Simulation summary

1. a free-standing (110) film of 6 cation layers cut from rutile (P42/mnm) SnO2, 2×1 cell, bare, doped with 2 N for O and 1 O vacancy per 43 Å² cell, dopants in the second cation layer: r2SCAN+rVV10 (remark: this method missed its lab check) segregation energy from the film's middle (negative if favorable) -0.157 eV per N
2. a free-standing (001) film of 6 cation layers cut from antipolar orthorhombic (Pbca) Hf0.5Zr0.5O2, indexed on a 10.0 × 5.2 × 5.1 Å cell, Hf and Zr in alternate planes, bare, doped with 2 N for O and 1 O vacancy per 53 Å² cell, dopants in the outermost cation layer: r2SCAN on r2SCAN+rVV10 geometries (remark: the same calculation in r2SCAN+rVV10 missed its lab check; includes a lasting rearrangement of the host; the doped film is only metastable with the dopants in the middle; includes a lasting rearrangement of the host with the dopants in the middle; includes a rearrangement of a face with the dopants in the middle) segregation energy from the film's middle (negative if favorable) -0.451 eV per N
3. slab model of the orthorhombic Pca21 ZrO2 (001) surface (free-standing, 6 cation layers), polar axis c, 1×2 cell, with 2 × (OH⁻ added on the positive face and H⁺ added on the negative face), doped with 1 N for O and 1 F for O per 53 Å² cell, dopants in the outermost cation layer at the polarization's positive face: PBEsol on r2SCAN+rVV10 geometries (remark: the same calculation in r2SCAN+rVV10 missed its lab check; includes a lasting rearrangement of the host) segregation energy from the film's middle (negative if favorable) -1.354 eV per N
4. freestanding HfO2 membrane with (-111) faces and 6 cation layers, derived from the monoclinic P21/c polymorph, bare, doped with 2 N for O and 1 O vacancy per 44 Å² cell, dopants in the second cation layer: one-shot HSE06 on r2SCAN+rVV10 orbitals and geometries (remark: the same calculation in r2SCAN+rVV10 missed its lab check; includes a move of the O vacancy to the surface) segregation energy from the film's middle (negative if favorable) -0.412 eV per N